Computed values

Mg solute at the Σ5(310)[001] STGB in fcc Rh, Rh substitutional site, 2.9 Å off the boundary plane, 1 solute/0.91 nm²
functional: r2SCAN meta-GGA
remark: this method missed its lab check
E_seg vs. substitutional solute in bulk Rh (E_seg < 0: segregation favored): -0.02 eV